Simulation summary

According to r²SCAN+rVV10, lanthanum diarsenide (LaAs2) in P21/c has a calculated band gap of 0.29 eV.